second transition state in the aqueous cleavage of the Ge-N bond of GeF3-NHGe(OH)3 (a cluster model of the oxidised surface of a nitride of Ge) by OH⁻, 3 further explicit waters, etchant at 1 mol/L, associative path; at this point: 2 H transfers by B3LYP-D4/C-PCM → Ge-N distance (bond to the leaving group) 1.815 Å, magnitude of the imaginary frequency 905 cm-1